BaLa2O4 [Cmcm], +1.5% axial strain along [100] at fixed cross-section / r2SCAN / mean distance to the nearest neighbour: 2.450 Å / shortest distance from La to its first shell of neighbours: 2.365 Å / longest distance from La to its first shell of neighbours: 2.583 Å
Ca2BO3F [R-3c], on the lattice of Cd2BO3F / HSE06 / mean distance to the nearest neighbour: 1.674 Å / mean distance from the Ca site to its 4 nearest neighbours: 2.161 Å
LaAu6Si2 [P4/mmm], +1.6% biaxial strain in (001), no Poisson relaxation / r2SCAN / mean distance to the nearest neighbour: 2.691 Å / shortest distance from La to its first shell of neighbours: 3.279 Å / longest distance from La to its first shell of neighbours: 3.420 Å
MgVI4 [C2/m], up-up-down spin configuration / rev-vdW-DF2 / mean distance to the nearest neighbour: 2.875 Å
Ga2TeSe [Ima2], +3% biaxial strain in the (001) plane, other dimensions held / HSE06 / mean distance to the nearest neighbour: 2.722 Å / shortest distance from Se to its first shell of neighbours: 2.452 Å / longest distance from Se to its first shell of neighbours: 2.452 Å
Xe [P63/mmc], -3.6% biaxial strain in (0001), no Poisson relaxation / HSE06+D3 / mean distance to the nearest neighbour: 4.509 Å / shortest distance from Xe to its first shell of neighbours: 4.509 Å / longest distance from Xe to its first shell of neighbours: 4.619 Å
orthorhombic Cu2ZnSiS4, +4.5% axial strain along [010] at fixed cross-section / r2SCAN / mean distance to the nearest neighbour: 2.223 Å / shortest distance from Si to its first shell of neighbours: 2.157 Å / longest distance from Si to its first shell of neighbours: 2.168 Å
K2BaPtO4 [I-4m2], +2% biaxial strain in (001), no Poisson relaxation / r2SCAN / mean distance to the nearest neighbour: 2.260 Å / shortest distance from K to its first shell of neighbours: 2.604 Å / longest distance from K to its first shell of neighbours: 2.887 Å